Task: estimate the DFT-PBEsol result for Na3YLu2S6 (space group C2/m, monoclinic).
Answer: average distance from Y to its 6 nearest neighbors 2.714 Å and average distance from Lu to its 6 nearest neighbors 2.674 Å

Q: What does DFT-PBEsol give for YIn2Cu3O6 (space group C2/m, monoclinic)?
A: The average distance from Y to its 6 nearest neighbors is 2.267 Å and the average distance from In to its 6 nearest neighbors is 2.193 Å.